At the HSE06 on r2SCAN geometries level, an In atom (with a share of the trapped electrons; neighbours O at 2.10, 2.13, 2.26, 2.36 and 2.36 Å; nearest metal Zn at 3.00 Å; 2.18 Å from the defect) at an O vacancy (charge 0; the missing O was bonded to 2 In and 2 Zn; nearest metals Zn at 1.8 Å, In at 2.2 Å, In at 2.2 Å, Zn at 2.4 Å and Zn at 3.1 Å) in amorphous InZnO_x (In/Zn = 1/3) (remark: such values missed their lab check, which had only other elements; a learned potential made the glass; it may ionize in a larger cell) shows a ¹¹⁵In C_Q of -307 MHz and an asymmetry parameter of the nuclear quadrupole interaction of 0.56.
At the harmonic transition-state theory on r2SCAN+rVV10//rev-vdW-DF2 level, the reaction SiI3* → SiI2* + I* on Si-terminated hexagonal MoSi2(10-11) (remark: the same calculation in rev-vdW-DF2 missed its lab check on barriers; the surface itself rearranges; an adsorbate has partly split; further bonds break past the saddle) shows a log₁₀ of the forward rate constant kf (s⁻¹) at 200 °C of 11.8, a log₁₀ of the forward rate constant kf (s⁻¹) at 300 °C of 12.0 and a log₁₀ of the forward rate constant kf (s⁻¹) at 400 °C of 12.1.
According to r2SCAN with semicore states, an O atom (bonded to 3 Ga at 1.87 to 1.98 Å) in amorphous form of Ga2O3 (quenched sample no. 6, free of defects) (remark: such values missed their lab check; a learned potential made the glass) has a ¹⁷O C_Q of -2.74 MHz.
According to r2SCAN+rVV10, the band of the Si-O stretch of O bonded to Al and Si (mixed with the bend of OH bonded to Al and Si; one mode per cell) at the reacting site after the step O-SiMe3* + AlMe2(OiPr) → O-AlMe(OiPr)* + SiMe4 (earlier: SiMe3(NMe2) binds at O-H and loses NMe2 as HNMe2) on (101)-oriented alpha-cristobalite SiO2 with 4.9 Q3 Si-OH surface sites per nm² (1.6 nm² surface cell) (remark: the product may have lower forms) has a mean length of the bonds involved in the stretch of 1.587 angstrom, a Cartesian IFC between the bonded atoms in the bond direction of 32.2 eV/Å² and a fraction of the band's vibrational character from the assigned motion of 42 %.
According to harmonic transition-state theory on r2SCAN+rVV10//rev-vdW-DF2, the reaction Ti(N(CH3)2)2Cl2* + SiCl3* → Ti(N(CH3)2)2Cl* + SiCl4* on Si-terminated C49-TiSi2(021) (axes a < c < b) (remark: the same calculation in rev-vdW-DF2 missed its lab check on barriers; further bonds break past the saddle) has a log10 k_fwd (s⁻¹ per site, unit coverages) at 200 °C of -2.2, a log10 k_fwd (s⁻¹ per site, unit coverages) at 300 °C of 0.5, a log10 k_fwd (s⁻¹ per site, unit coverages) at 400 °C of 2.5 and a log10 kb (s⁻¹ per site, unit coverages) at 300 °C of 7.7.
At the HSE level, near-interfacial oxygen vacancy in the Al2O3/Si(001) system (1.0 Å into amorphous Al2O3 from interface 2 = lower (001) Si face against Al2O3, 2 Al + 1 Si coordinated site) (remark: one site in one model; one charge is only metastable; a lower structure may be missing; this method missed its lab check; includes rebonding) shows an energy level above the valence band of silicon for a vertical change of charge state from +2 to +1 of 0.20 eV, an E_rel (q: +2 → +1, after the vertical transition) of 0.23 eV and a mass-weighted displacement ΔQ between charge states +2 and +1 of 7.0 amu^½ Å.
According to HSE, near-interfacial V_O defect with one S atom added, a-HfO2 on a-InGa3Zn2O8 (at a depth of 0.2 Å in amorphous HfO2 from interface 1) (remark: one site in one model; includes a wider rearrangement of the stack; a lower structure may be missing; the passivant doesn't stay bonded at the defect; an unsure charge correction; not checked against measurements) has a defect passivation reaction energy, orthorhombic S8 chemical-potential reference, exothermic negative, EF at midgap of amorphous InGa3Zn2O8 of -4.16 eV and a ΔE for passivation by H2S with H2 released, negative if exothermic, EF at mid-gap of a-InGa3Zn2O8 of -3.74 eV.
At the LC-ωPBE-D3(BJ)/SMD//B3LYP-D4 level, HO2⁻ cleavage of the Si–N bond in Si(NH2)(OH)2–N(SiH3)2 (Si3N4 cluster model) in aqueous solution, without O–O bond scission (associative pathway, 3 additional explicit waters, etchant concentration 1 mol/L) (remark: this method missed its lab check; in ωB97M-V/SMD it lies below a neighboring minimum, so is no barrier from that side) shows a TS4 Gibbs energy ΔG referenced to the separate reactants at 25 °C (transfer of hydrogen) of 36.0 kJ/mol.
According to HSE, a pair made of Al-site Ti and Al-site Si in AlN (aluminum nitride) (charge +1, spin 1/2, about C1 symmetry, nucleus: Al with 4 N at 1.88 to 1.89 Å, 3.14 Å from the atom with the most spin) has an e²qQ/h of ²⁷Al of -1.79 MHz, a nuclear quadrupole coupling asymmetry η of 0.58, a spin density integrated over the atom's Voronoi cell of 0.003 electrons, a l = 0 projected spin population in the atom's PAW sphere of 0.001 electrons and a site-projected net spin of p character (PAW sphere) of 0.001 electrons.
At the r2SCAN+rVV10 level, the reaction AsH3(g) + Cl* → AsH2* + HCl(g) (exchange with a surface group; the two bonds swap partners) at a surface Ge atom on Ge(110)-Cl surface (1.36 nm² supercell) (remark: includes the strain of a crowded layer) shows a d(As–Ge) at the TS (bond formed) of 2.50 angstrom, a d(H–Cl) at the TS (bond formed) of 1.52 angstrom, a d(As–H) at the TS (bond cleaved) of 1.73 angstrom, a d(Ge–Cl) at the TS (bond cleaved) of 3.10 angstrom and a lower bound on the magnitude of the imaginary frequency at the transition state of 371 cm⁻¹.
At the PBEsol on HSE06 geometries level, a Si vacancy (charge 0; 1.7 Å into the Si0.75Ge0.25 from the Si0.75Ge0.25/SiO2 interface at the channel's upper face; nearest its centre are O at 1.2 Å, Si at 2.1 Å and Ge at 2.2 Å) in a stack of HfO2/SiO2 on (001) Si0.75Ge0.25 coherently strained to silicon (remark: atoms' shifts narrowly missed their lab check; one small model of the interface; the alloy is an ordered stand-in; atoms move off their sites) shows an initial-state contribution to the defect-induced O 1s binding-energy shift of an atom 3.5 Å from the defect's center of 0.15 eV, an initial-state contribution to the defect-induced Si 2p binding-energy shift of an atom 3.6 Å from the defect's center of 0.17 eV, a defect-induced Si 2p XPS binding energy shift in the initial-state approximation for an atom located 3.7 Å from the center of the defect, ranked 3rd of the 3 types there in descending order of value of 0.26 eV, a change in Si 2p binding energy on introducing the defect (initial-state model, single-atom value, 2nd highest among 3 kinds of site 3.7 Å from the defect centre) of 0.36 eV, a defect-induced chemical shift of the silicon 2p binding energy (initial state, one atom, highest value among 3 environments at 3.7 Å from the defect centre) of 0.42 eV and an initial-state ΔBE(Si 2p) due to the defect (single atom, lower ΔBE of 2 site types 3.9 Å from defect center) of -0.31 eV.
According to r2SCAN+rVV10, CO adsorbed at the bare (100) facet of NiO (molecular adsorption, coverage 0.73 nm⁻²) (remark: no Hubbard U) has a length of the shortest adsorbate-to-surface C-Ni bond of 1.88 angstrom and a largest-magnitude change in C-O bond length on adsorption (signed) of 0.006 angstrom.
According to r²SCAN, an O atom (bonded to 2 In, 1 Ga and 1 Zn; 3.36 Å from the defect) at an O vacancy (charge 0; the missing O was bonded to 2 In and 1 Zn; nearest metals In at 2.0 Å, Zn at 2.3 Å, In at 2.6 Å, Zn at 2.6 Å and In at 3.0 Å) in amorphous In-Ga-Zn-O (In:Ga:Zn = 2:1:3) (remark: such values missed their lab check; a learned potential made the glass; it may ionize in a larger cell) has a ¹⁷O C_Q of -2.71 MHz and an asymmetry parameter of the nuclear quadrupole interaction of 0.89.
At the HSE level, N on O's site next to Zn on In's site in bixbyite In2O3 in Ia-3 (charge +3, spin 1/2, on the In site with 6 O at a mean 2.19 Å, about C1 symmetry, nucleus: In with 5 O at 2.07 to 2.17 Å, 3.69 Å from the atom with the most spin) shows a spin density integrated over the atom's Voronoi cell of 0.001 electrons.
According to HSE06 on r2SCAN geometries, an O atom (bonded to 2 In and 2 Ga; 3.77 Å from the defect) at interstitial H (charge -1; as H on metal; nearest metals Ga at 1.6 Å, Ga at 1.8 Å, Ga at 2.8 Å, In at 3.0 Å and Ga at 3.2 Å) in amorphous In-Ga-Zn-O (In:Ga:Zn = 1:2:1) (remark: such values missed their lab check; a learned potential made the glass; usually not the lowest form at this charge) has a ¹⁷O C_Q of -2.11 MHz.
According to RPBE, V_{Pt}-mediated Ag_{Pt} diffusion in Pt (platinum) (path: the lowest for long-range travel) has an activation barrier for hopping of 1.08 eV.